Simulation summary

a bilayer of MoSSe (S-Mo-Se from the bottom) on WSe2 in AbA CaC stacking, sites lettered from the bottom, anions in capitals, strained to a common lattice / HSE06-D3(BJ) on r²SCAN+rVV10 geometries (remark: not checked against measurements) / dipole potential step (upper vacuum relative to lower vacuum): 739.6 mV
a bilayer of WSSe (Se-W-S from the bottom) on MoSSe (S-Mo-Se from the bottom) in AbA CaC stacking, sites lettered from the bottom, anions in capitals, strained to a common lattice / HSE06-D3(BJ) on r²SCAN+rVV10 geometries (remark: not checked against measurements) / dipole potential step (upper vacuum relative to lower vacuum): 94.1 mV